DFT results

Crystal	Symmetry	Case	Method	Remark	Result
hafnium mononitride	No. 225	unsupported (100) film with a thickness of 1.13 nm, made, number of atomic layers: 5, T: 300 K, transport axis: [011]	RPBE on rescaled r2SCAN geometries	not checked against measurements	ballistic conductance normalised to width 13.8 G₀/nm; ballistic electrical conductance divided by cross-section area 0.939 ×10¹⁵ S/m²; ballistic conductance per unit area relative to bulk 0.830; conductivity relative to bulk at the same constant relaxation time 0.707
tungsten monocarbide	No. 187	unsupported (0001) film with a thickness of 1.28 nm, made, 9 atomic planes, W termination on each side, ordered N adsorption on the top surface at 6.8 atoms nm⁻², [11-20] transport at 300 K	RPBE on rescaled r2SCAN geometries	not checked against measurements	ballistic conductance normalised to width 7.72 G₀/nm; ballistic electrical conductance divided by cross-section area 0.465 ×10¹⁵ S/m²; ballistic conductance per unit area relative to bulk 1.69; conductivity relative to bulk at the same constant relaxation time 1.41; ballistic conductance normalized to the clean-film value in the same crystallographic direction 1.16
Al3Hf	No. 139	unsupported (112) film with a thickness of 0.47 nm, made, D022 structure, 2 atomic planes, 300 K, transport direction [11-1]	r2SCAN	not checked against measurements	ballistic conductance per unit width for a Fermi level shift of -0.2 eV 2.73 G₀/nm; ballistic conductance per unit width for a Fermi level shift of -0.1 eV 2.14 G₀/nm; ballistic conductance per unit width for a Fermi level shift of +0.1 eV 2.50 G₀/nm; ballistic conductance per unit width for a Fermi level shift of +0.2 eV 2.66 G₀/nm
niobium monophosphide	No. 109	unsupported (100) film with a thickness of 0.67 nm, made, 4-atomic-layer slab, ordered F adsorption on the top side at a coverage of 2.6 × 10¹⁴ atoms/cm², conduction along [010] at 300 K	r2SCAN	not checked against measurements	ballistic conductance normalised to width 2.91 G₀/nm; ballistic electrical conductance divided by cross-section area 0.336 ×10¹⁵ S/m²; ballistic conductance per unit area relative to bulk 5.57; conductivity relative to bulk at the same constant relaxation time 2.92; ballistic conductance normalized to the clean-film value in the same crystallographic direction 0.711
metallic rhodium	No. 225	unsupported (111) film with a thickness of 3.95 nm, made, number of atomic layers: 18, T: 300 K, transport axis: [10-1]	r2SCAN	not checked against measurements; magnetic here, unlike the bulk, perhaps spuriously; functionals differ widely on its moments	ballistic conductance normalised to width 93.2 G₀/nm; ballistic electrical conductance divided by cross-section area 1.83 ×10¹⁵ S/m²; ballistic conductance per unit area relative to bulk 0.790; conductivity relative to bulk at the same constant relaxation time 0.665; G↑/(G↑ + G↓) in the ballistic limit (↑ = majority spin) 50 %
trimolybdenum silicide	No. 223	unsupported (100) film with a thickness of 0.18 nm, made, 1 atomic layer, Mo/Si planes on both faces, 300 K, current along the in-plane ⟨100⟩ axis of higher conductance	PBEsol + non-self-consistent spin-orbit coupling on rescaled r2SCAN geometries	not checked against measurements; partly reconstructed from the ideal cut; functionals differ widely on its moments; very sensitive to the Fermi level	ballistic conductance normalised to width 1.09 G₀/nm; ballistic electrical conductance divided by cross-section area 0.465 ×10¹⁵ S/m²; ballistic conductance per unit area relative to bulk 0.577; conductivity relative to bulk at the same constant relaxation time 0.507
tantalum mononitride	No. 225	unsupported (100) film with a thickness of 3.08 nm, made, number of atomic layers: 14, T: 300 K, transport axis: [001]	PBEsol + non-self-consistent spin-orbit coupling on rescaled r2SCAN geometries	not checked against measurements; partly reconstructed from the ideal cut	ballistic conductance per unit width for a Fermi level shift of -0.2 eV 46.9 G₀/nm; ballistic conductance per unit width for a Fermi level shift of -0.1 eV 48.1 G₀/nm; ballistic conductance per unit width for a Fermi level shift of +0.1 eV 47.4 G₀/nm; ballistic conductance per unit width for a Fermi level shift of +0.2 eV 46.4 G₀/nm
zirconium mononitride	No. 225	unsupported (110) film with a thickness of 1.13 nm, made, number of atomic layers: 7, T: 300 K, transport axis: [1-10]	r2SCAN	not checked against measurements; magnetic here, unlike the bulk, perhaps spuriously	ballistic conductance per unit width for a Fermi level shift of -0.2 eV 10.5 G₀/nm; ballistic conductance per unit width for a Fermi level shift of -0.1 eV 10.4 G₀/nm; ballistic conductance per unit width for a Fermi level shift of +0.1 eV 10.8 G₀/nm; ballistic conductance per unit width for a Fermi level shift of +0.2 eV 11.3 G₀/nm
zirconium disilicide	No. 63	unsupported (010) film with a thickness of 1.73 nm, made, 11 atomic layers thick, terminated on each side by Si 2.14 Å above the next Zr plane before relaxation, current in the [001] direction at 300 K	PBEsol + non-self-consistent spin-orbit coupling on rescaled r2SCAN geometries	not checked against measurements	ballistic conductance per unit width for a Fermi level shift of -0.2 eV 13.2 G₀/nm; ballistic conductance per unit width for a Fermi level shift of -0.1 eV 13.1 G₀/nm; ballistic conductance per unit width for a Fermi level shift of +0.1 eV 10.4 G₀/nm; ballistic conductance per unit width for a Fermi level shift of +0.2 eV 9.78 G₀/nm
niobium disilicide	No. 180	unsupported (10-10) film with a thickness of 0.79 nm, made, 11 atomic planes, both surfaces truncated at the Si plane 0.66 Å above the next Si plane, current in the [1-210] direction at 300 K	r2SCAN	not checked against measurements	ballistic conductance normalised to width 2.44 G₀/nm; ballistic electrical conductance divided by cross-section area 0.240 ×10¹⁵ S/m²; ballistic conductance per unit area relative to bulk 0.671; conductivity relative to bulk at the same constant relaxation time 0.466
Ta2N	P-3m1	free-standing 0.44 nm thick (10-10) film, 5 atomic layers, both faces Ta-terminated and cut 0.89 Å above the next Ta layer, 300 K, current along [0001]	r2SCAN	not checked against measurements	ballistic conductance normalised to width 5.21 G₀/nm; ballistic electrical conductance divided by cross-section area 0.909 ×10¹⁵ S/m²; ballistic conductance per unit area relative to bulk 0.984; conductivity relative to bulk at the same constant relaxation time 0.392
purple gold	No. 225	unsupported (100) film with a thickness of 0.5 nm, made, thickness 3 atomic layers, two Al-terminated surfaces, T = 300 K, I ∥ [011]	RPBE on rescaled r2SCAN geometries	not checked against measurements	ballistic conductance per unit width for a Fermi level shift of -0.2 eV 5.53 G₀/nm; ballistic conductance per unit width for a Fermi level shift of -0.1 eV 6.10 G₀/nm; ballistic conductance per unit width for a Fermi level shift of +0.1 eV 7.12 G₀/nm; ballistic conductance per unit width for a Fermi level shift of +0.2 eV 7.01 G₀/nm
palladium monosilicide	No. 62	unsupported (010) film with a thickness of 1.38 nm, made, number of atomic layers: 8, T: 300 K, transport axis: [100]	r2SCAN	not checked against measurements	ballistic conductance normalised to width 8.70 G₀/nm; ballistic electrical conductance divided by cross-section area 0.489 ×10¹⁵ S/m²; ballistic conductance per unit area relative to bulk 0.808; conductivity relative to bulk at the same constant relaxation time 0.498
molybdenum monophosphide	No. 187	unsupported (11-20) film with a thickness of 1.13 nm, made, 7-atomic-layer slab, ordered Cl adsorption on the top side at a coverage of 5.6 × 10¹⁴ atoms/cm², conduction along [0001] at 300 K	PBEsol on rescaled r2SCAN geometries	not checked against measurements; functionals differ widely on its moments; the adsorbed atoms are so close that they probably repel and overlap	ballistic conductance normalised to width 7.96 G₀/nm; ballistic electrical conductance divided by cross-section area 0.548 ×10¹⁵ S/m²; ballistic conductance per unit area relative to bulk 0.723; conductivity relative to bulk at the same constant relaxation time 0.332; fraction of the ballistic conductance carried by the more conductive spin channel 51 %
rhodium monosilicide	No. 62	unsupported (010) film with a thickness of 0.77 nm, made, number of atomic layers: 5, T: 300 K, transport axis: [100]	r2SCAN	not checked against measurements; magnetic here, unlike the bulk, perhaps spuriously; functionals differ widely on its moments	ballistic conductance per unit width for a Fermi level shift of -0.2 eV 3.23 G₀/nm; ballistic conductance per unit width for a Fermi level shift of -0.1 eV 2.88 G₀/nm; ballistic conductance per unit width for a Fermi level shift of +0.1 eV 3.62 G₀/nm; ballistic conductance per unit width for a Fermi level shift of +0.2 eV 3.74 G₀/nm
tantalum monocarbide	No. 225	unsupported (100) film with a thickness of 1.34 nm, made, number of atomic layers: 6, T: 300 K, transport axis: [001]	RPBE on rescaled r2SCAN geometries	not checked against measurements	ballistic conductance normalised to width 14.9 G₀/nm; ballistic electrical conductance divided by cross-section area 0.853 ×10¹⁵ S/m²; ballistic conductance per unit area relative to bulk 0.919; conductivity relative to bulk at the same constant relaxation time 0.829
osmium monosilicide	No. 221	unsupported (111) film with a thickness of 0.76 nm, made, thickness 9 atomic layers, two Si-terminated surfaces, T = 300 K, I ∥ [1-21]	PBEsol on rescaled r2SCAN geometries	not checked against measurements	ballistic conductance normalised to width 6.67 G₀/nm; ballistic electrical conductance divided by cross-section area 0.677 ×10¹⁵ S/m²; ballistic conductance per unit area relative to bulk 1.42; conductivity relative to bulk at the same constant relaxation time 0.738
AlCu3	No. 59	unsupported (010) film with a thickness of 1.16 nm, made, a shorter than b, 9 atomic layers, Al/Cu-terminated on both faces, 300 K, current along [100]	r2SCAN	not checked against measurements	ballistic conductance per unit width for a Fermi level shift of -0.2 eV 14.5 G₀/nm; ballistic conductance per unit width for a Fermi level shift of -0.1 eV 14.2 G₀/nm; ballistic conductance per unit width for a Fermi level shift of +0.1 eV 13.2 G₀/nm; ballistic conductance per unit width for a Fermi level shift of +0.2 eV 13.1 G₀/nm
tantalum monoarsenide	No. 109	unsupported (001) film with a thickness of 1.17 nm, made, thickness: 8 atomic layers, termination: asymmetric (Ta on top), top-side adsorbate: ordered O at 8.4 atoms/nm², temperature: 300 K, transport axis: in-plane <100> with the higher conductance	RPBE on rescaled r2SCAN geometries	not checked against measurements	ballistic conductance per unit width for a Fermi level shift of -0.2 eV 6.45 G₀/nm; ballistic conductance per unit width for a Fermi level shift of -0.1 eV 5.48 G₀/nm; ballistic conductance per unit width for a Fermi level shift of +0.1 eV 3.78 G₀/nm; ballistic conductance per unit width for a Fermi level shift of +0.2 eV 3.58 G₀/nm
Al3Ir	No. 194	unsupported (10-10) film with a thickness of 1.94 nm, made, thickness 16 atomic layers, two Al-terminated surfaces, T = 300 K, I ∥ [1-210]	RPBE on rescaled r2SCAN geometries	not checked against measurements; partly reconstructed from the ideal cut	ballistic conductance normalised to width 9.26 G₀/nm; ballistic electrical conductance divided by cross-section area 0.365 ×10¹⁵ S/m²; ballistic conductance per unit area relative to bulk 1.41; conductivity relative to bulk at the same constant relaxation time 1.39
cobalt monosilicide	No. 198	unsupported (100) film with a thickness of 1.75 nm, made, ordered adsorption of 5.2 N atoms per nm² on the upper surface of a film 32 atomic layers thick, both surfaces ending in Co/Si and cut 0.87 Å above the next Co/Si layer, current flow at 300 K along the in-plane <100> direction that conducts better	RPBE on rescaled r2SCAN geometries	not checked against measurements; functionals differ widely on its moments	ballistic conductance per unit width for a Fermi level shift of -0.2 eV 5.11 G₀/nm; ballistic conductance per unit width for a Fermi level shift of -0.1 eV 4.24 G₀/nm; ballistic conductance per unit width for a Fermi level shift of +0.1 eV 3.82 G₀/nm; ballistic conductance per unit width for a Fermi level shift of +0.2 eV 4.21 G₀/nm
diplatinum silicide	No. 139	unsupported (112) film with a thickness of 0.41 nm, made, number of atomic layers: 2, T: 300 K, transport axis: [1-10]	PBEsol + non-self-consistent spin-orbit coupling on rescaled r2SCAN geometries	not checked against measurements	ballistic conductance per unit width for a Fermi level shift of -0.2 eV 2.74 G₀/nm; ballistic conductance per unit width for a Fermi level shift of -0.1 eV 2.75 G₀/nm; ballistic conductance per unit width for a Fermi level shift of +0.1 eV 2.96 G₀/nm; ballistic conductance per unit width for a Fermi level shift of +0.2 eV 2.95 G₀/nm
tungsten silicide	No. 139	unsupported (110) film with a thickness of 1.14 nm, made, 5-atomic-layer slab, ordered H adsorption on the top side at a coverage of 5.6 × 10¹⁴ atoms/cm², conduction along [1-1-1] at 300 K	RPBE on rescaled r2SCAN geometries	not checked against measurements	ballistic conductance normalised to width 6.35 G₀/nm; ballistic electrical conductance divided by cross-section area 0.429 ×10¹⁵ S/m²; ballistic conductance per unit area relative to bulk 2.69; conductivity relative to bulk at the same constant relaxation time 1.40; ballistic conductance normalized to the clean-film value in the same crystallographic direction 1.01
titanium disilicide	No. 70	unsupported (001) film with a thickness of 2.98 nm, made, axes a, b, c in increasing length, film of 14 atomic layers with an ordered N adsorbate layer of 5.1 atoms per nm² on top, conduction along [1-10] at 300 K	RPBE on rescaled r2SCAN geometries	not checked against measurements; functionals differ widely on its moments	ballistic conductance per unit width for a Fermi level shift of -0.2 eV 20.8 G₀/nm; ballistic conductance per unit width for a Fermi level shift of -0.1 eV 19.2 G₀/nm; ballistic conductance per unit width for a Fermi level shift of +0.1 eV 17.6 G₀/nm; ballistic conductance per unit width for a Fermi level shift of +0.2 eV 17.8 G₀/nm
dinickel silicide	No. 62	unsupported (001) film with a thickness of 1.75 nm, made, 30 atomic layers thick, terminated on each side by Ni 0.64 Å above the next Si plane before relaxation, current in the [010] direction at 300 K	RPBE on rescaled r2SCAN geometries	not checked against measurements	ballistic conductance normalised to width 12.3 G₀/nm; ballistic electrical conductance divided by cross-section area 0.534 ×10¹⁵ S/m²; ballistic conductance per unit area relative to bulk 0.828; conductivity relative to bulk at the same constant relaxation time 0.666
Al3Pd2	No. 164	unsupported (11-20) film with a thickness of 0.84 nm, made, number of atomic layers: 4, T: 300 K, transport axis: [0001]	RPBE on rescaled r2SCAN geometries	not checked against measurements	ballistic conductance per unit width for a Fermi level shift of -0.2 eV 6.70 G₀/nm; ballistic conductance per unit width for a Fermi level shift of -0.1 eV 6.63 G₀/nm; ballistic conductance per unit width for a Fermi level shift of +0.1 eV 6.10 G₀/nm; ballistic conductance per unit width for a Fermi level shift of +0.2 eV 6.09 G₀/nm
iridium monosilicide	No. 62	unsupported (001) film with a thickness of 1.88 nm, made, 24 atomic layers thick, terminated on each side by Si 0.89 Å above the next Ir plane before relaxation, current in the [010] direction at 300 K	RPBE on rescaled r2SCAN geometries	not checked against measurements	ballistic conductance per unit width for a Fermi level shift of -0.2 eV 13.3 G₀/nm; ballistic conductance per unit width for a Fermi level shift of -0.1 eV 14.3 G₀/nm; ballistic conductance per unit width for a Fermi level shift of +0.1 eV 15.3 G₀/nm; ballistic conductance per unit width for a Fermi level shift of +0.2 eV 15.6 G₀/nm